Relaxed structures from a DFT study of Ti(N(CH3)2)2Cl2 adsorbed on Al-terminated Al3Ti(110) precovered with 2.9 N(CH3)2 per nm²

They can include metastable forms and reference structures, such as a clean host or a free molecule. Learned potentials proposed many of the starting structures, and made any amorphous part.

A slab (Al66C12Cl2H36N6Ti19), relaxed in rev-vdW-DF2 with the first 48 atoms held:
141
Lattice="10.842 0 0 -2.7105 12.9145 0 0 0 30" pbc="T T F"
Al 1.355 2.152 6
Al 4.066 2.152 6
Al 6.776 2.152 6
Al 9.487 2.152 6
Al -1.355 6.457 6
Al 1.355 6.457 6
Al 4.066 6.457 6
Al 6.776 6.457 6
Al -1.355 10.762 6
Al 1.355 10.762 6
Al 4.066 10.762 6
Al 6.776 10.762 6
Al 0 0 7.355
Ti 2.711 0 7.355
Al 5.421 0 7.355
Ti 8.132 0 7.355
Ti 0 4.305 7.355
Al 2.71 4.305 7.355
Ti 5.421 4.305 7.355
Al 8.132 4.305 7.355
Al 0 8.61 7.355
Ti 2.711 8.61 7.355
Al 5.421 8.61 7.355
Ti 8.131 8.61 7.355
Al 1.355 2.152 8.71
Al 4.066 2.152 8.71
Al 6.776 2.152 8.71
Al 9.487 2.152 8.71
Al -1.355 6.457 8.71
Al 1.355 6.457 8.71
Al 4.066 6.457 8.71
Al 6.776 6.457 8.71
Al -1.355 10.762 8.71
Al 1.355 10.762 8.71
Al 4.066 10.762 8.71
Al 6.776 10.762 8.71
Ti 0 0 10.066
Al 2.711 0 10.066
Ti 5.421 0 10.066
Al 8.132 0 10.066
Al 0 4.305 10.066
Ti 2.71 4.305 10.066
Al 5.421 4.305 10.066
Ti 8.132 4.305 10.066
Ti 0 8.61 10.066
Al 2.711 8.61 10.066
Ti 5.421 8.61 10.066
Al 8.131 8.61 10.066
Al 6.765 2.158 11.334
Al 1.357 2.138 11.398
Al 9.491 2.163 11.355
Al 4.046 6.447 11.385
Al 6.789 6.45 11.4
Al -1.361 10.765 11.396
Al 1.358 10.768 11.401
Al 4.079 10.763 11.392
Al 6.761 10.761 11.376
Al 4.058 2.14 11.464
Al -1.333 6.464 11.479
Al 1.355 6.451 11.498
Ti 8.136 0.072 12.686
Ti 0.009 4.267 12.748
Ti 5.413 4.276 12.743
Ti 8.123 8.633 12.735
Ti 2.714 8.677 12.725
Al 8.146 4.346 12.849
Al 5.44 0.015 12.937
Al 2.712 4.247 12.935
Al 5.413 8.647 12.921
Ti -0.017 12.9 12.867
Al 0.003 8.661 12.953
Al 8.1 12.886 12.954
Al 6.794 2.211 13.917
Al 1.347 2.143 14.029
Al 9.487 2.181 13.961
Al 4.108 6.449 14.016
Al 6.701 6.423 14.072
Al 6.775 10.749 14.052
Al -1.395 10.75 14.111
Al 1.402 10.788 14.124
Al 4.097 10.802 14.095
Al 4.106 2.061 14.329
Al 1.383 6.48 14.338
Al 9.342 6.489 14.368
N 2.96 6.365 15.617
N 5.488 10.921 15.58
H 8.275 0.133 15.695
N 7.785 6.121 15.708
N -0.052 6.665 15.708
H 5.879 0.169 15.768
H 8.013 4.005 15.768
H 2.892 4.261 15.803
H 0.189 8.772 15.827
Ti 2.599 0.05 15.895
H 2.994 8.455 16.009
H 5.459 8.861 15.995
H -0.087 4.577 16.108
H 7.668 8.166 16.249
N 4.239 1.423 16.284
H -0.111 2.186 16.335
C 7.574 4.818 16.364
C 3.223 5.139 16.375
Cl -1.702 10.962 16.423
C 5.647 12.17 16.353
C 5.582 0.888 16.539
H 6.495 4.603 16.483
C 3.18 7.502 16.526
C -0.069 7.929 16.478
C 5.492 9.81 16.541
Cl 1.46 11.121 16.53
H 6.333 1.707 16.56
H 4.306 5.034 16.572
C -0.076 5.533 16.657
C 7.5 7.176 16.695
H 6.639 12.187 16.835
H 4.22 7.49 16.898
H -1.052 8.133 16.918
H 6.448 7.117 17.04
N 1.417 0.963 17.105
H 4.877 12.23 17.141
H 6.406 9.838 17.161
H 4.615 9.875 17.212
C 0.247 1.783 17.294
H 3.005 2.812 17.328
H -0.965 5.583 17.304
H 0.806 5.557 17.315
H 0.662 7.897 17.3
C 4.002 2.368 17.391
H 4.77 3.16 17.384
H 8.035 4.802 17.368
H 2.705 5.146 17.35
H 2.524 7.433 17.409
H 5.615 0.381 17.521
H 8.138 7.07 17.591
H 10.262 1.206 17.759
H 0.464 2.639 17.969
H 0.028 12.688 18.296
C 1.821 0.387 18.386
H 4.091 1.847 18.361
H -1.677 12.635 18.787
H 2.03 1.178 19.131

A slab (Al66C12Cl2H36N6Ti19), relaxed in rev-vdW-DF2 with the first 48 atoms held:
141
Lattice="10.842 0 0 -2.7105 12.9145 0 0 0 30" pbc="T T F"
Al 1.355 2.152 6
Al 4.066 2.152 6
Al 6.776 2.152 6
Al 9.487 2.152 6
Al -1.355 6.457 6
Al 1.355 6.457 6
Al 4.066 6.457 6
Al 6.776 6.457 6
Al -1.355 10.762 6
Al 1.355 10.762 6
Al 4.066 10.762 6
Al 6.776 10.762 6
Al 0 0 7.355
Ti 2.711 0 7.355
Al 5.421 0 7.355
Ti 8.132 0 7.355
Ti 0 4.305 7.355
Al 2.71 4.305 7.355
Ti 5.421 4.305 7.355
Al 8.132 4.305 7.355
Al 0 8.61 7.355
Ti 2.711 8.61 7.355
Al 5.421 8.61 7.355
Ti 8.131 8.61 7.355
Al 1.355 2.152 8.71
Al 4.066 2.152 8.71
Al 6.776 2.152 8.71
Al 9.487 2.152 8.71
Al -1.355 6.457 8.71
Al 1.355 6.457 8.71
Al 4.066 6.457 8.71
Al 6.776 6.457 8.71
Al -1.355 10.762 8.71
Al 1.355 10.762 8.71
Al 4.066 10.762 8.71
Al 6.776 10.762 8.71
Ti 0 0 10.066
Al 2.711 0 10.066
Ti 5.421 0 10.066
Al 8.132 0 10.066
Al 0 4.305 10.066
Ti 2.71 4.305 10.066
Al 5.421 4.305 10.066
Ti 8.132 4.305 10.066
Ti 0 8.61 10.066
Al 2.711 8.61 10.066
Ti 5.421 8.61 10.066
Al 8.131 8.61 10.066
Al 1.349 6.457 11.345
Al 9.479 6.466 11.334
Al 1.347 2.138 11.413
Al 9.508 2.147 11.37
Al 6.79 2.165 11.37
Al 4.06 6.441 11.365
Al 6.775 6.453 11.438
Al 1.377 10.777 11.38
Al 6.75 10.751 11.386
Al 4.067 2.154 11.457
Al -1.357 10.768 11.461
Al 4.061 10.765 11.492
Ti 8.134 0.061 12.721
Ti 0 4.355 12.687
Ti 2.703 8.539 12.701
Ti 8.126 8.59 12.747
Ti 2.71 0.033 12.785
Ti 5.433 4.317 12.873
Al 8.157 4.35 12.938
Al 5.404 8.528 12.918
Al 0.004 8.693 12.948
Al 8.126 12.873 12.941
Al 5.434 0.07 12.965
Al 2.694 4.242 12.956
Al -1.323 6.529 13.916
Al 1.323 6.456 13.945
Al 6.822 2.167 14.047
Al 9.507 2.152 14.033
Al 4.023 6.431 14.044
Al 6.824 10.673 14.031
Al 1.278 10.861 14.011
Al 1.342 2.102 14.117
Al 4.06 2.155 14.337
Al 6.83 6.511 14.297
Al 4.037 10.694 14.269
Al -1.36 10.74 14.372
N -0.06 2.211 15.591
N 2.498 10.708 15.554
N 5.558 10.652 15.562
Ti 5.501 4.345 15.658
H 8.663 4.856 15.744
H -0.09 4.332 15.777
H 2.408 8.594 15.757
H 5.43 8.551 15.782
H 2.345 3.894 15.89
H 2.995 12.73 15.926
H 5.643 12.747 15.886
H -0.025 0.132 15.982
H 8.707 8.563 16.105
N -1.318 10.494 16.234
N 4.129 2.794 16.3
N 6.904 5.908 16.28
C 2.187 9.495 16.348
Cl 7.188 2.731 16.398
C -0.201 3.435 16.405
Cl 3.816 5.999 16.381
C 5.61 9.444 16.397
C 2.446 11.908 16.41
C -0.117 1.08 16.526
C 8.292 5.506 16.541
C 5.717 11.81 16.46
H 8.958 6.389 16.622
H 1.12 9.467 16.625
H 1.415 12.246 16.572
C 2.779 3.243 16.659
H 2.14 2.357 16.791
C -1.656 9.228 16.843
H -0.579 12.383 16.773
H 9.658 3.432 16.89
H 6.594 9.351 16.878
H 6.7 11.761 16.957
H 9.775 1.097 17.087
H 0.548 3.471 17.21
H -0.764 8.697 17.247
H 4.844 9.483 17.19
C -0.901 11.44 17.24
H 4.947 11.809 17.247
H 0.699 1.144 17.266
H 5.422 1.368 17.261
H 2.786 9.469 17.273
C 4.504 1.924 17.44
H 5.591 7.184 17.419
H 2.901 11.709 17.395
H 8.361 4.956 17.497
C 6.535 6.653 17.509
H 3.686 1.21 17.648
H 2.786 3.801 17.614
H 8.495 9.362 17.704
H 7.33 7.372 17.765
H -0.062 11.054 17.859
H -1.725 11.675 17.951
H 4.646 2.532 18.353
H 6.448 5.949 18.359

A slab (Al66C12Cl2H36N6Ti19), relaxed in rev-vdW-DF2 with the first 48 atoms held:
141
Lattice="10.842 0 0 -2.7105 12.9145 0 0 0 30" pbc="T T F"
Al 1.355 2.152 6
Al 4.066 2.152 6
Al 6.776 2.152 6
Al 9.487 2.152 6
Al -1.355 6.457 6
Al 1.355 6.457 6
Al 4.066 6.457 6
Al 6.776 6.457 6
Al -1.355 10.762 6
Al 1.355 10.762 6
Al 4.066 10.762 6
Al 6.776 10.762 6
Al 0 0 7.355
Ti 2.711 0 7.355
Al 5.421 0 7.355
Ti 8.132 0 7.355
Ti 0 4.305 7.355
Al 2.71 4.305 7.355
Ti 5.421 4.305 7.355
Al 8.132 4.305 7.355
Al 0 8.61 7.355
Ti 2.711 8.61 7.355
Al 5.421 8.61 7.355
Ti 8.131 8.61 7.355
Al 1.355 2.152 8.71
Al 4.066 2.152 8.71
Al 6.776 2.152 8.71
Al 9.487 2.152 8.71
Al -1.355 6.457 8.71
Al 1.355 6.457 8.71
Al 4.066 6.457 8.71
Al 6.776 6.457 8.71
Al -1.355 10.762 8.71
Al 1.355 10.762 8.71
Al 4.066 10.762 8.71
Al 6.776 10.762 8.71
Ti 0 0 10.066
Al 2.711 0 10.066
Ti 5.421 0 10.066
Al 8.132 0 10.066
Al 0 4.305 10.066
Ti 2.71 4.305 10.066
Al 5.421 4.305 10.066
Ti 8.132 4.305 10.066
Ti 0 8.61 10.066
Al 2.711 8.61 10.066
Ti 5.421 8.61 10.066
Al 8.131 8.61 10.066
Al 6.763 2.162 11.347
Al 1.353 2.132 11.394
Al 9.485 2.16 11.351
Al 4.044 6.449 11.383
Al -1.329 6.471 11.389
Al -1.357 10.768 11.397
Al 1.364 10.772 11.394
Al 4.086 10.756 11.39
Al 6.762 10.754 11.383
Al 4.056 2.14 11.465
Al 1.361 6.459 11.499
Al 6.776 6.458 11.456
Ti 8.133 0.058 12.685
Ti 0.007 4.259 12.723
Ti 8.129 8.623 12.735
Ti 2.723 8.68 12.723
Ti 5.417 4.282 12.764
Al 5.438 0.017 12.945
Al 2.71 4.226 12.943
Al 5.415 8.577 12.934
Al 0.024 8.676 12.921
Ti -0.023 12.891 12.865
Al 8.142 4.393 12.966
Al 8.095 12.872 12.963
Al 6.799 2.21 13.938
Al 1.339 2.126 14.023
Al 9.477 2.17 13.95
Al 4.121 6.374 14.024
Al 9.418 6.594 14.048
Al 6.783 10.715 14.049
Al -1.396 10.73 14.113
Al 1.396 10.785 14.122
Al 4.1 10.786 14.082
Al 4.092 2.052 14.334
Al 1.331 6.458 14.294
Al 6.78 6.446 14.37
N 2.874 6.446 15.564
N -0.199 6.514 15.595
N 5.484 10.884 15.564
H 8.237 0.1 15.653
H 5.856 0.194 15.828
H -0.251 4.399 15.791
H 2.699 4.358 15.846
H 3.058 8.549 15.814
Ti 2.576 0.014 15.888
H 0.25 8.562 15.96
H 5.542 8.823 16.028
H 6.131 4.211 16.075
N 6.89 6.165 16.224
N 4.183 1.423 16.283
H -0.211 2.049 16.305
C 5.627 12.146 16.321
C -0.472 5.295 16.393
C 2.929 5.26 16.43
C 3.095 7.63 16.418
Cl -1.677 10.892 16.423
C -0.225 7.712 16.467
C 5.527 9.79 16.546
Cl 1.47 11.097 16.511
C 5.528 0.915 16.585
H 6.265 1.745 16.62
H 9.312 5.249 16.699
H -1.246 8.011 16.728
C 6.57 4.891 16.824
H 7.61 8.058 16.789
H 6.621 12.185 16.797
H 3.931 5.155 16.869
H 4.081 7.554 16.904
N 1.365 0.898 17.086
H 4.859 12.204 17.112
H 2.882 2.81 17.245
C 7.266 7.119 17.242
H 2.334 7.697 17.211
H 4.649 9.835 17.215
H 6.436 9.877 17.164
C 0.181 1.699 17.272
H 7.465 4.385 17.253
H 0.152 5.277 17.302
H 2.203 5.343 17.258
C 3.885 2.389 17.358
H 4.63 3.198 17.36
H 0.322 7.514 17.404
H 5.542 0.414 17.571
H 5.853 5.006 17.666
H 10.224 1.126 17.785
H 0.396 2.591 17.899
H 8.078 6.732 17.894
H 6.415 7.355 17.92
H 3.948 1.894 18.343
H 0.013 12.67 18.283
C 1.787 0.341 18.37
H -1.69 12.566 18.773
H 1.971 1.141 19.111

A slab (Al66C12Cl2H36N6Ti19), relaxed in rev-vdW-DF2 with the first 48 atoms held:
141
Lattice="10.842 0 0 -2.7105 12.9145 0 0 0 30" pbc="T T F"
Al 1.355 2.152 6
Al 4.066 2.152 6
Al 6.776 2.152 6
Al 9.487 2.152 6
Al -1.355 6.457 6
Al 1.355 6.457 6
Al 4.066 6.457 6
Al 6.776 6.457 6
Al -1.355 10.762 6
Al 1.355 10.762 6
Al 4.066 10.762 6
Al 6.776 10.762 6
Al 0 0 7.355
Ti 2.711 0 7.355
Al 5.421 0 7.355
Ti 8.132 0 7.355
Ti 0 4.305 7.355
Al 2.71 4.305 7.355
Ti 5.421 4.305 7.355
Al 8.132 4.305 7.355
Al 0 8.61 7.355
Ti 2.711 8.61 7.355
Al 5.421 8.61 7.355
Ti 8.131 8.61 7.355
Al 1.355 2.152 8.71
Al 4.066 2.152 8.71
Al 6.776 2.152 8.71
Al 9.487 2.152 8.71
Al -1.355 6.457 8.71
Al 1.355 6.457 8.71
Al 4.066 6.457 8.71
Al 6.776 6.457 8.71
Al -1.355 10.762 8.71
Al 1.355 10.762 8.71
Al 4.066 10.762 8.71
Al 6.776 10.762 8.71
Ti 0 0 10.066
Al 2.711 0 10.066
Ti 5.421 0 10.066
Al 8.132 0 10.066
Al 0 4.305 10.066
Ti 2.71 4.305 10.066
Al 5.421 4.305 10.066
Ti 8.132 4.305 10.066
Ti 0 8.61 10.066
Al 2.711 8.61 10.066
Ti 5.421 8.61 10.066
Al 8.131 8.61 10.066
Al -1.354 6.455 11.318
Al 1.338 2.147 11.4
Al 4.064 2.156 11.44
Al 6.783 2.157 11.351
Al 9.499 2.156 11.362
Al 4.071 6.447 11.366
Al 1.364 6.46 11.44
Al 6.78 6.456 11.436
Al -1.35 10.753 11.398
Al 4.073 10.751 11.423
Al 6.763 10.751 11.417
Al 1.356 10.763 11.452
Ti 2.704 0.057 12.745
Ti 8.124 0.062 12.7
Ti 0.004 4.373 12.726
Ti 2.723 8.567 12.734
Ti 5.454 4.298 12.831
Al 0 8.636 12.82
Ti 8.123 8.598 12.76
Al 10.829 0.014 12.884
Al 8.167 4.34 12.931
Al 5.425 8.564 12.927
Al 2.699 4.28 12.992
Al 2.693 12.908 13.083
Al -1.318 6.508 13.892
Al 6.839 2.132 13.992
Al 9.515 2.145 14.037
Al 4.059 6.413 14.034
Al 1.348 2.114 14.109
Al 3.982 10.682 14.1
Al -1.426 10.792 14.06
Al 6.752 10.758 14.109
Al 1.312 10.594 14.203
Al 4.087 2.132 14.264
Al 6.827 6.493 14.266
Al 1.321 6.704 14.427
N -0.044 2.107 15.592
Ti 5.625 4.225 15.609
N -0.202 10.63 15.611
N 5.346 10.778 15.563
H 0.062 4.204 15.772
H 8.786 4.958 15.793
H 5.217 12.889 15.777
H 10.678 0.014 15.923
H 2.923 8.518 15.912
H -0.64 8.57 15.924
H 5.459 8.698 15.862
H 0.145 12.705 15.861
N 4.306 2.511 16.212
N 6.93 5.91 16.215
N 1.36 7.153 16.242
H 2.482 3.588 16.251
Cl 7.379 2.78 16.375
C -0.091 3.325 16.418
Cl 3.917 5.622 16.358
C 5.185 11.982 16.399
H 5.6 0.824 16.456
C -0.165 0.954 16.496
C 8.332 5.62 16.539
C -0.682 9.521 16.465
C 5.44 9.619 16.459
C -0.047 11.81 16.474
H 8.912 6.562 16.589
C 2.284 8.152 16.73
H -1.728 9.717 16.773
C 3.037 2.868 16.86
H 9.781 3.406 16.929
H 4.217 11.95 16.933
C 4.883 1.422 17.032
H 2.42 1.962 16.997
H 0.008 5.74 17.026
H 9.741 1.026 17.073
H 6.366 9.671 17.059
H -0.958 11.978 17.075
H 0.669 0.934 17.218
H 0.687 3.313 17.196
H 5.507 7.178 17.213
H 1.775 9.037 17.168
H 4.581 9.58 17.151
H 0.796 11.659 17.173
H 5.986 12.033 17.156
C 6.504 6.764 17.348
H 4.081 0.755 17.375
C 0.726 6.494 17.36
H -0.073 9.439 17.38
H 8.413 5.13 17.528
H 7.225 7.59 17.483
H 2.939 7.747 17.53
H 5.393 1.814 17.928
H 3.197 3.319 17.859
H 1.472 5.989 18.013
H 0.177 7.211 18.009
H 6.501 6.172 18.283

A slab (Al66C12Cl2H36N6Ti19), relaxed in rev-vdW-DF2 with the first 48 atoms held:
141
Lattice="10.842 0 0 -2.7105 12.9145 0 0 0 30" pbc="T T F"
Al 1.355 2.152 6
Al 4.066 2.152 6
Al 6.776 2.152 6
Al 9.487 2.152 6
Al -1.355 6.457 6
Al 1.355 6.457 6
Al 4.066 6.457 6
Al 6.776 6.457 6
Al -1.355 10.762 6
Al 1.355 10.762 6
Al 4.066 10.762 6
Al 6.776 10.762 6
Al 0 0 7.355
Ti 2.711 0 7.355
Al 5.421 0 7.355
Ti 8.132 0 7.355
Ti 0 4.305 7.355
Al 2.71 4.305 7.355
Ti 5.421 4.305 7.355
Al 8.132 4.305 7.355
Al 0 8.61 7.355
Ti 2.711 8.61 7.355
Al 5.421 8.61 7.355
Ti 8.131 8.61 7.355
Al 1.355 2.152 8.71
Al 4.066 2.152 8.71
Al 6.776 2.152 8.71
Al 9.487 2.152 8.71
Al -1.355 6.457 8.71
Al 1.355 6.457 8.71
Al 4.066 6.457 8.71
Al 6.776 6.457 8.71
Al -1.355 10.762 8.71
Al 1.355 10.762 8.71
Al 4.066 10.762 8.71
Al 6.776 10.762 8.71
Ti 0 0 10.066
Al 2.711 0 10.066
Ti 5.421 0 10.066
Al 8.132 0 10.066
Al 0 4.305 10.066
Ti 2.71 4.305 10.066
Al 5.421 4.305 10.066
Ti 8.132 4.305 10.066
Ti 0 8.61 10.066
Al 2.711 8.61 10.066
Ti 5.421 8.61 10.066
Al 8.131 8.61 10.066
Al 9.494 2.155 11.348
Al 1.363 2.142 11.39
Al 6.766 2.156 11.35
Al 6.793 6.45 11.399
Al 1.339 6.463 11.386
Al -1.367 10.767 11.384
Al 1.357 10.772 11.405
Al 4.075 10.758 11.413
Al 6.752 10.751 11.37
Al 4.059 2.146 11.471
Al 4.061 6.45 11.471
Al -1.345 6.47 11.486
Ti 8.131 0.061 12.694
Ti 0.017 4.255 12.714
Ti 2.711 8.641 12.743
Ti 8.122 8.643 12.722
Ti 5.419 4.288 12.781
Al 8.152 4.31 12.83
Ti -0.031 12.887 12.847
Al 5.425 8.573 12.928
Al -0.021 8.675 12.917
Al 8.092 12.88 12.949
Al 5.431 0.002 12.954
Al 2.724 4.301 13.093
Al 1.342 2.13 14.007
Al 6.788 2.211 13.951
Al 9.487 2.175 13.953
Al 1.413 6.576 14.024
Al 6.767 10.734 14.032
Al 6.726 6.339 14.075
Al 4.072 10.736 14.11
Al -1.396 10.751 14.094
Al 1.392 10.766 14.131
Al 4.085 2.058 14.3
Al 9.497 6.389 14.309
Al 4.049 6.567 14.399
H 8.218 0.124 15.602
N 7.977 6.222 15.622
N 0.197 6.546 15.585
N 5.489 10.905 15.555
H 8.291 4.123 15.782
Ti 2.527 0.04 15.867
H 0.385 4.453 15.878
H -0.594 8.494 15.929
H 5.809 0.213 15.954
H 7.871 8.311 15.974
H 5.414 8.853 16.089
N 4.119 1.466 16.226
H -0.216 2.131 16.319
N 4.04 6.681 16.27
C 5.617 12.184 16.285
C 8.025 4.978 16.422
C 0.566 5.386 16.433
C 0.127 7.8 16.379
H 1.085 8.324 16.424
Cl -1.722 10.908 16.404
H 5.101 4.899 16.489
C 7.779 7.37 16.536
H 3.006 8.501 16.515
Cl 1.421 11.146 16.515
C 5.439 0.975 16.646
C 5.537 9.834 16.565
H 6.171 1.81 16.673
H 1.635 5.413 16.711
H 2.892 3.112 16.806
H 6.61 12.244 16.764
H 7.059 4.764 16.901
H 6.78 7.333 16.996
N 1.328 0.922 17.078
C 4.61 5.662 17.109
C 3.371 7.649 17.106
H 6.498 9.861 17.107
H 4.846 12.248 17.073
C 3.755 2.537 17.17
H 8.782 5.07 17.218
C 0.167 1.752 17.279
H 4.611 3.212 17.286
H 8.527 7.365 17.344
H 4.728 9.986 17.297
H -0.03 5.373 17.361
H -0.201 7.584 17.409
H 5.394 0.534 17.66
H 3.836 5.166 17.732
H 2.518 7.201 17.656
H 10.193 1.193 17.781
H 5.354 6.074 17.827
H 0.408 2.624 17.922
H 4.056 8.04 17.886
H 3.525 2.137 18.171
H -0.024 12.683 18.265
C 1.748 0.35 18.355
H -1.727 12.569 18.75
H 1.927 1.141 19.109

A slab (Al66C12Cl2H36N6Ti19), relaxed in rev-vdW-DF2 with the first 48 atoms held:
141
Lattice="10.842 0 0 -2.7105 12.9145 0 0 0 30" pbc="T T F"
Al 1.355 2.152 6
Al 4.066 2.152 6
Al 6.776 2.152 6
Al 9.487 2.152 6
Al -1.355 6.457 6
Al 1.355 6.457 6
Al 4.066 6.457 6
Al 6.776 6.457 6
Al -1.355 10.762 6
Al 1.355 10.762 6
Al 4.066 10.762 6
Al 6.776 10.762 6
Al 0 0 7.355
Ti 2.711 0 7.355
Al 5.421 0 7.355
Ti 8.132 0 7.355
Ti 0 4.305 7.355
Al 2.71 4.305 7.355
Ti 5.421 4.305 7.355
Al 8.132 4.305 7.355
Al 0 8.61 7.355
Ti 2.711 8.61 7.355
Al 5.421 8.61 7.355
Ti 8.131 8.61 7.355
Al 1.355 2.152 8.71
Al 4.066 2.152 8.71
Al 6.776 2.152 8.71
Al 9.487 2.152 8.71
Al -1.355 6.457 8.71
Al 1.355 6.457 8.71
Al 4.066 6.457 8.71
Al 6.776 6.457 8.71
Al -1.355 10.762 8.71
Al 1.355 10.762 8.71
Al 4.066 10.762 8.71
Al 6.776 10.762 8.71
Ti 0 0 10.066
Al 2.711 0 10.066
Ti 5.421 0 10.066
Al 8.132 0 10.066
Al 0 4.305 10.066
Ti 2.71 4.305 10.066
Al 5.421 4.305 10.066
Ti 8.132 4.305 10.066
Ti 0 8.61 10.066
Al 2.711 8.61 10.066
Ti 5.421 8.61 10.066
Al 8.131 8.61 10.066
Al 1.349 2.145 11.433
Al 4.073 2.143 11.436
Al 6.77 2.144 11.433
Al 9.494 2.145 11.433
Al 1.356 6.459 11.381
Al 4.065 6.458 11.385
Al 6.777 6.458 11.39
Al 9.485 6.459 11.39
Al -1.349 10.753 11.427
Al 1.348 10.753 11.429
Al 4.072 10.752 11.43
Al 6.768 10.753 11.422
Ti 2.71 0.01 12.73
Ti 8.131 0.014 12.727
Ti 0 4.361 12.724
Ti 5.421 4.358 12.725
Al -0.002 8.608 12.838
Ti 2.71 8.604 12.754
Al 5.422 8.605 12.836
Ti 8.131 8.605 12.754
Al 8.131 12.906 12.945
Al 2.711 4.293 13.024
Al 8.131 4.296 13.021
Al 2.71 12.897 12.95
Al 1.358 6.486 14.009
Al 4.062 6.484 14.017
Al 6.782 6.484 14.03
Al 9.479 6.486 14.03
Al 1.377 2.117 14.147
Al 6.796 2.117 14.147
Al 9.465 2.122 14.147
Al -1.367 10.688 14.15
Al 6.793 10.696 14.133
Al 4.046 2.116 14.152
Al 1.365 10.679 14.158
Al 4.051 10.679 14.153
N -0.001 2.179 15.623
N 5.423 2.162 15.63
N -0.008 10.565 15.634
N 5.437 10.577 15.613
H 0.013 4.303 15.748
H 5.418 4.285 15.767
H 0.007 8.445 15.795
H 5.423 8.455 15.766
H -0.001 0.094 16.013
H 5.425 0.073 16.01
H 0.002 12.657 15.997
H 5.422 12.666 15.988
C 0.008 3.427 16.412
C 5.428 3.405 16.427
C -0.021 9.33 16.446
C 5.477 9.34 16.417
C 5.438 11.719 16.55
C 0 1.046 16.564
C 5.426 1.023 16.566
C -0.006 11.713 16.564
H 2.866 5.605 17.018
H 6.424 9.29 16.988
H 4.538 3.445 17.085
H 0.907 3.468 17.056
H 6.331 3.454 17.066
H 9.954 3.485 17.061
H -0.941 9.282 17.059
H 0.851 9.306 17.122
H 4.637 9.316 17.131
H 0.896 1.081 17.211
H 4.533 1.055 17.217
H 6.32 1.055 17.213
H 9.95 1.082 17.215
H 2.884 7.377 17.223
H -0.905 11.688 17.207
H 0.88 11.675 17.222
H 4.559 11.672 17.216
H 6.343 11.693 17.184
H 1.34 6.491 17.315
C 2.414 6.446 17.581
H 6.572 6.917 17.706
H 5.203 5.803 17.986
C 5.96 6.422 18.485
N 2.597 6.277 19.015
H 2.466 4.17 19.06
H 6.632 5.756 19.061
H 0.925 5.027 19.344
H 6.847 8.867 19.267
Cl 2.854 9.697 19.259
N 5.325 7.393 19.353
C 2.013 5.058 19.542
Ti 3.543 7.627 19.898
C 6.263 8.292 20.009
H 2.175 4.989 20.625
H 5.734 9.016 20.649
H 6.969 7.731 20.651
Cl 3.435 7.317 22.11
